## (110)-oriented tetragonal WB surface, 4.4 Å thick
r²SCAN results
calculated bandgap: 0.00 eV
experiment: bulk WB (I41/amd): band gap 0 eV (a metal, no gap)

## SnSiO4 (P321)
GGA-PBEsol results
E_form: -2.02 eV atom⁻¹